First-principles data

Ga solute at the Σ13 (510)/[001] symmetrical tilt grain boundary of bcc Mo, solute on the Mo site 1.3 Å away from the interface plane, boundary area of 0.76 nm² per solute atom; r2SCAN (remark: this method missed its lab check); impurity segregation energy with respect to the substitutional position in bulk Mo (negative = attractive) -0.67 eV